We ran r2SCAN on Hf6Cu7Zn16 (space group Fm-3m) and found that its heat of formation is -0.24 eV atom⁻¹. We ran r2SCAN on Sc3Se2S2 (space group C2/m) and found that its 300 K resistivity of 8-nm-wide square nanowires calculated with the r²SCAN functional is 45.1 micro-ohm cm.